Simulation summary

bismuth antimonate [I4_1/a], using the BiVO4 cell parameters by DFT (PBEsol) → calculated E_gap 2.29 eV
Ca2Mg3Pd [R-3m] by HSE12s → calculated E_gap 0.00 eV
HfRhPtZn [I-4m2] by HSE06 hybrid DFT → calculated E_gap 0.00 eV
SrCaAu2Ga2 [P-3m1] by HISS → calculated E_gap 0.00 eV
AuBiOS [Cmme] by OFR2 → calculated E_gap 0.00 eV
C15 ZrCr2 [Fd-3m] by SCAN+rVV10 → calculated E_gap 0.00 eV
V6IrAu [Pm-3] by r2SCAN meta-GGA → calculated E_gap 0.00 eV
Ti3Mo3AgAl [R3] by HSE06 hybrid DFT → calculated E_gap 0.00 eV